## amorphous SiO2 with 4.1 OH per nm², reaction O-H* + Ru(EtCp)2 → O-Ru(EtCp)* + EtCpH (Ru(EtCp)2 = bis(ethylcyclopentadienyl)ruthenium) at a full inhibitor layer of trimethoxy(propyl)silane (bound by Si(nPr)(OMe)3 + H* → SiC5H13O2* + CH4O; 2.8 per nm²), less one molecule per cell,, 1.45 nm² cell
optB88-vdW//r²SCAN+rVV10 results
remark: not checked against measurements; one patch of a glass that a learned potential made; the slab has a lower form
transition-state energy (relative to the separated reactants): 1.09 eV
activation barrier (from the adsorbed state): 2.19 eV
reaction energy (from the separated reactants to the adsorbed products): 0.26 eV
reaction energy (from the separated reactants to the separated products): 1.78 eV